DFT results

| crystal | space group | case | functional | remark | result |
|---|---|---|---|---|---|
| Sn2SeTe | - | sheet, +2% biaxial strain in its plane | PET-OMAD-S (machine-learned potential) | - | energy relative to the unstrained cell 7.916 meV/atom; mean in-plane stress, positive in tension 1.278 N/m |
| RhCo<sub>4</sub>Ni | Cm, #8 | (001)-plane biaxial strain: +1% | PET-OMat-S (machine-learned potential) | - | energy relative to the unstrained cell 2.064 meV/atom; mean in-plane stress, positive in tension 2.773 GPa |
| Ca<sub>2</sub>HfMnBi<sub>4</sub> | P-4m2, #115 | (001)-plane biaxial strain: +1.5% | SevenNet-0 (machine-learned potential) | - | energy relative to the unstrained cell 2.492 meV/atom; mean in-plane stress, positive in tension 0.932 GPa |
| CuPt-ordered Ga2PAs | R3m | +1.5% uniaxial strain along [0001] | GFN1-xTB (tight binding) | - | energy relative to the unstrained cell 1.716 meV/atom; uniaxial stress, positive in tension 1.579 GPa |
| ZrHfGeN | R3m, #160 | -1.5% uniaxial deformation along [0001] | GGA-PBEsol | doubtful | energy relative to the unstrained cell 1.345 meV/atom |
| LiMg<sub>14</sub>BiO<sub>16</sub> | P4/mmm, #123 | biaxially strained by +2% in the (001) plane, cell otherwise fixed | PET-OMat-S (machine-learned potential) | - | energy relative to the unstrained cell 7.918 meV/atom; mean in-plane stress, positive in tension 5.825 GPa |
| CsCl-type CsBr | Pm-3m | +2.4% biaxial strain in the (110) plane | LDA | - | energy relative to the unstrained cell 5.027 meV/atom; mean in-plane stress, positive in tension 0.869 GPa |
| ordered InSe<sub>0.625</sub>S<sub>0.375</sub> | P3m1, #156 | strained +2.25% in shear between [1-100] and [11-20] | PBE+D3(BJ) | - | energy relative to the unstrained cell 0.976 meV/atom; shear stress 0.502 GPa |